Formula; Case; Theory; Remark; Change in forward barrier height due to zero-point energy, for hydrogen [eV]; Change in forward barrier height due to zero-point energy, deuterated [eV]; ΔZPE‡_rev (H) [eV]; ΔZPE of the reverse barrier with deuterium [eV]; Reaction-energy shift from zero-point motion for ¹H [eV]; Difference in zero-point energy between products and reactants, with deuterium [eV]
Si(001)/SiO₂ interface, model 3; Si dangling bond (backed by three Si, a model of the Pb1 centre) near the interface, 1.0 Å into the Si from interface 1, total charge -1, reaction: Si-H → H in one of that atom's back bonds; r²SCAN; "one path at one site in one model; a carrier stays in the bands, so the reacting atoms have another charge; only H's modes are counted, with one too many at the saddle; the same calculation in HSE06 missed its lab check"; -0.018; -0.013; -0.006; -0.004; -0.012; -0.008
missing O atom near the interface of amorphous Al₂O₃ with amorphous SiO₂; 2.6 Å into the amorphous Al2O3 from interface 1, total charge 0, reaction: the O vacancy + H2 → 2 H on its cations; r²SCAN; "one path at one site in one model; only H's modes are counted, with one too many at the saddle; not checked against measurements"; -0.055; -0.039; -0.023; -0.016; -0.032; -0.023
O vacancy near the interface between amorphous HfO₂ and monolayer WSe₂, HfO₂ on top; 2.5 Å into the amorphous HfO2 from interface 1, total charge 0, reaction: the O vacancy + H2 → 2 H on its cations; r²SCAN+rVV10; "one path at one site in one model; the H2 is bound to the site; the reactants have a lower arrangement; only H's modes are counted; not checked against measurements"; -0.054; -0.039; -0.027; -0.019; -0.027; -0.019
intact O site in the near-interface region of amorphous SiO₂ on β-Ga₂O₃(-201); 1.4 Å into the amorphous SiO2 from interface 1, total charge +1, reaction: among the atoms of O-H, a step that breaks Ga-O and O-H and forms O-H; r²SCAN; "one path at one site in one model; a more direct path may be much lower; the products have a lower arrangement; only H's modes are counted; not checked against measurements"; -0.148; -0.105; -0.131; -0.093; -0.017; -0.012
As• defect bonded to one each of Al, Ga and In near the Al₂O₃/In₀.₅Ga₀.₅As(001) (As-terminated) interface; 1.1 Å into the In0.5Ga0.5As from interface 1, the upper As-terminated (001) face of In0.5Ga0.5As against Al2O3, total charge 0, reaction: As-H + H2O → As-OH + H2; r²SCAN; "one path at one site in one model; an end point may not be fully relaxed; may include a change elsewhere in the stack; more than one step, with one saddle converged; the path dips below its end; only H's modes are counted, with one too many at the saddle; not checked against measurements"; -0.022; -0.016; 0.068; 0.048; -0.090; -0.064